Computed values

* TiN(001)/a-HfO₂/a-SiO₂/TiN(001) with 1.7 nm⁻² of excess O, Si atom (bonded to 3 O at 1.61 to 1.67 Å and 1 Si at 2.41 Å; 1.5 Å from the defect's centre; 4.2 Å into the amorphous SiO2 from the electrode's outer plane) at an O vacancy (4.1 Å into the amorphous SiO2 from the electrode's outer plane) in a stack: r²SCAN ΔSCF (remark: atoms' shifts narrowly missed their lab check; one small model of the interface; the stack has a lower, rebuilt form; the oxide's binding energies are probably too high) core-level Si 2p binding energy (from the Fermi level, calibrated to one measured line) 103.25 eV